## intermetallic YScPb (I4/mmm), (100) surface, slab thickness = 4.5 Å
DFT (r2SCAN) results
density of electronic states g(E) within roughly 0.2 eV on either side of the Fermi level: 1.491 states/eV per atom

## ordered Mg$_{0.5}$Cd$_{0.5}$Te (P3m1), neutral cadmium monovacancy (VCd), 36-atom supercell, referenced to the pure elements
DFT (PBEsol) results
remark: doubtful
energy of formation: 2.82 eV